NdZrB2S (space group P3m1) was studied in DFT (PBE) (remark: 4f moments left out), where its magnetization M equals 0.00 μ_B/atom.

Within r2SCAN+rVV10, ScAlCO (space group P63mc) is found to have a magnetization M of 0.00 μ_B/atom.

Within DFT (r2SCAN), W3ReB4 (space group Amm2) is found to have a magnetization M of 0.00 μ_B/atom.

FeAlF<sub>6</sub> (space group Fm-3m) was studied in r2SCAN+U, where its magnetization M equals 0.00 μ_B/atom.